Calculations on monoclinic Ge1 P4 Rb4 S12 in C2/c with DFT-r2SCAN yield a cohesive energy of 3.47 eV per atom. With DFT-r2SCAN, we obtain for C15 YIr<sub>2</sub> a cohesive energy of 7.00 eV per atom. Calculations on monoclinic Bi1 Ge1 Rb1 S4 in P2<sub>1</sub>/c with DFT-r2SCAN yield a cohesive energy of 3.43 eV per atom. Calculations on orthorhombic Ag2 Ba1 S4 Sn1 in I222 with DFT-r2SCAN yield a cohesive energy of 3.77 eV per atom. Calculations on hexagonal ReB<sub>2</sub> (geometry optimized with r2SCAN) with RPA yield a cohesive energy of 6.78 eV per atom. Measurements on Ir2 S3 (Pbcn) find a cohesive energy of 5.06 eV per atom. With RPA, we obtain for orthorhombic Ir2 S3 in Pbcn (geometry optimized with r2SCAN) a cohesive energy of 4.98 eV per atom. As measured, In2 Te3 (F-43m) has a cohesive energy of 2.72 eV per atom (heats of formation). With DFT-r2SCAN, we obtain for orthorhombic In2 Te3 in Imm2 a cohesive energy of 2.77 eV per atom. Calculations on monoclinic H2 Mg7 O16 Si4 in C2 with r2SCAN+rVV10 yield a cohesive energy of 5.73 eV per atom.